Simulation summary

Sn2AgAu (P2_1/m) by BEEF-vdW => mean density of states in a window of roughly ±0.2 eV centred on E_F 0.407 states/eV per atom
GaZn4Pt5 (P4/mmm), (101) facet, 5.6 Å thick layer by DFT-HSE06 => mean density of states in a window of roughly ±0.2 eV centred on E_F 0.239 states/eV per atom
Ir4RhAl5 (P4/mmm), (110) surface, 4.2 Å film by DFT-HSE06 => mean density of states in a window of roughly ±0.2 eV centred on E_F 0.393 states/eV per atom
Sc3Se2S (Immm), (001) facet, 11.4 Å thick layer by DFT-HSE06 => mean density of states in a window of roughly ±0.2 eV centred on E_F 0.375 states/eV per atom
Ti2V3Si4 (P21/c), (010) surface, 12.8 Å film by DFT-r2SCAN => mean density of states in a window of roughly ±0.2 eV centred on E_F 0.579 states/eV per atom
AgPdY2 (P4/mmm), (110) facet, 14.9 Å thick layer by HISS (remark: doubtful) => mean density of states in a window of roughly ±0.2 eV centred on E_F 0.555 states/eV per atom
Ir2SrAs2 (I4/mmm), (100) facet, 6.1 Å thick layer by DFT (LDA) => mean density of states in a window of roughly ±0.2 eV centred on E_F 0.545 states/eV per atom
Ga2Ti2Hf (P4/mbm), (100) facet, 10.8 Å thick layer by WC => mean density of states in a window of roughly ±0.2 eV centred on E_F 1.228 states/eV per atom
Rh2Ir (I4_1/amd), (001) facet, 11.4 Å thick layer by r2SCAN+SOC => mean density of states in a window of roughly ±0.2 eV centred on E_F 1.291 states/eV per atom
ThCd2 (P6/mmm), (10-11) surface, 10.6 Å film by r2SCAN+SOC (remark: doubtful) => mean density of states in a window of roughly ±0.2 eV centred on E_F 0.710 states/eV per atom
Co2AgAl (P3m1), (11-20) surface, 8.1 Å film by DFT-PBEsol => mean density of states in a window of roughly ±0.2 eV centred on E_F 0.844 states/eV per atom, spin polarization ratio near the Fermi energy -44.96 %, largest atomic spin magnetic moment 1.822 Bohr magnetons
Ga5Ge (Cmmm), (010) surface, 11.9 Å film by HISS (remark: doubtful) => mean density of states in a window of roughly ±0.2 eV centred on E_F 0.344 states/eV per atom
ZnPdY (P-62m) by r2SCAN+D3(BJ) => mean density of states in a window of roughly ±0.2 eV centred on E_F 0.677 states/eV per atom
TiAu4 (I4/m) by DFT-PBEsol (remark: doubtful: the average over energy may be far from the value at the Fermi level itself, and can even change the other way) => mean density of states in a window of roughly ±0.2 eV centred on E_F 0.690 states/eV per atom
Zn4PdPt (C2/m), (100) facet, 16.2 Å thick layer by HISS => mean density of states in a window of roughly ±0.2 eV centred on E_F 0.231 states/eV per atom
Sc3O (R-3c), (10-10) facet, 6.4 Å thick layer by DFT-r2SCAN => mean density of states in a window of roughly ±0.2 eV centred on E_F 0.997 states/eV per atom
Ca4Se3 (R-3m), (10-11) surface, 10.6 Å film by DFT-HSE06 (remark: doubtful: the cells may differ in a second way, such as a distortion that only some of them made, so their differences needn't come from the stated change) => mean density of states in a window of roughly ±0.2 eV centred on E_F 0.180 states/eV per atom
PtPdGe (P3m1) by DFT-r2SCAN => mean density of states in a window of roughly ±0.2 eV centred on E_F 0.280 states/eV per atom
Mo2C (Pnnm), (010) facet, 5.2 Å thick layer by optB88-vdW => mean density of states in a window of roughly ±0.2 eV centred on E_F 0.891 states/eV per atom
Zn2Fe (Cmcm), (001) facet, 12.6 Å thick layer by DFT-r2SCAN => mean density of states in a window of roughly ±0.2 eV centred on E_F 0.481 states/eV per atom, spin polarization ratio near the Fermi energy -37.66 %, largest atomic spin magnetic moment 2.978 Bohr magnetons
Au5Al (P-62m), (10-10) surface, 17.2 Å film by DFT-HSE06 => mean density of states in a window of roughly ±0.2 eV centred on E_F 0.286 states/eV per atom
PtMo2C (P-3m1), (10-10) facet, 10.0 Å thick layer by r2SCAN+SOC => mean density of states in a window of roughly ±0.2 eV centred on E_F 0.645 states/eV per atom
Y2IrNi (P21/m), (100) surface, 5.2 Å film by HSE12+SOC => mean density of states in a window of roughly ±0.2 eV centred on E_F 0.418 states/eV per atom
Ag5Ti2 (I4/mmm), (110) facet, 8.2 Å thick layer by DFT-r2SCAN => mean density of states in a window of roughly ±0.2 eV centred on E_F 0.714 states/eV per atom
ZnNiPt2 (I4/mmm), (100) facet, 3.9 Å thick layer by WC => mean density of states in a window of roughly ±0.2 eV centred on E_F 1.167 states/eV per atom, spin polarization ratio near the Fermi energy -38.20 %, largest atomic spin magnetic moment 0.470 Bohr magnetons
CuIn, (10-10) film, about 11 Å thick, with Al for the outermost In by DFT-PBEsol => mean density of states in a window of roughly ±0.2 eV centred on E_F 0.464 states/eV per atom
O3-TiNaS2 (R-3m), (11-20) facet, 3.5 Å thick layer by DFT-r2SCAN => mean density of states in a window of roughly ±0.2 eV centred on E_F 1.253 states/eV per atom
Ti3W4 (Fmm2), (100) surface, 7.9 Å film by r2SCAN+rVV10 => mean density of states in a window of roughly ±0.2 eV centred on E_F 1.099 states/eV per atom
Ni4Pd, (100)-oriented film, ~7 Å slab cut parallel to the {211} planes of the cubic parent structure by WC => mean density of states in a window of roughly ±0.2 eV centred on E_F 1.708 states/eV per atom, spin polarization ratio near the Fermi energy -79.62 %, largest atomic spin magnetic moment 0.792 Bohr magnetons
Au8Cr (I4/mmm) by DFT-PBEsol => mean density of states in a window of roughly ±0.2 eV centred on E_F 0.364 states/eV per atom, spin polarization ratio near the Fermi energy -3.07 %, isotropic shear modulus μ (Hill approximation) 26.69 GPa, Young's modulus E in the Hill approximation 76.05 GPa, elastic modulus C11 205.4 GPa, elastic modulus C12 140.6 GPa
MnSeF (P3m1), 2D sheet, layer count 1 by LDA+U => mean density of states in a window of roughly ±0.2 eV centred on E_F 0.391 states/eV per atom, spin polarization ratio near the Fermi energy 58.89 %, largest atomic spin magnetic moment 4.298 Bohr magnetons
Ga3Co2V (P4/mmm), (110) facet, 7.9 Å thick layer by SOGGA => mean density of states in a window of roughly ±0.2 eV centred on E_F 0.820 states/eV per atom